Simulation summary

Li2PtF6 [Fm-3m] | r2SCAN | m<sub>e</sub>* 1.34 m_0